Calculated properties

(0001) surface of β-Si3N4 bearing 6.0 NH2 and 6.0 NH per square nanometer, band of the N-H stretch of weakly hydrogen-bonded NH bonded to two Si (one mode per cell) at the reacting site after the step N-H* + SiH3(NiPr2) → N-SiH3* + HNiPr2, computational cell 1.5 nm² in area by r2SCAN+rVV10 (remark: such values missed their lab check in r2SCAN+rVV10; the product may have lower forms; rough for a hydrogen-bonded group) => anharmonic wavenumber estimated from a Morse potential 3302 cm-1
a-SiO2 terminated by OH at an areal density of 4.1 nm⁻², band of the O-H stretch of weakly hydrogen-bonded OH bonded to Si (one mode per cell) at the reacting site after the step O-H* + Si2Cl6 → O-Si(SiCl3)Cl2* + HCl (SiCl3 = trichlorosilyl), computational cell 1.5 nm² in area by r2SCAN+rVV10 (remark: such values missed their lab check in r2SCAN+rVV10; one small patch, and a learned potential made the glass; the product may have lower forms; rough for a hydrogen-bonded group) => anharmonic wavenumber estimated from a Morse potential 3507 cm-1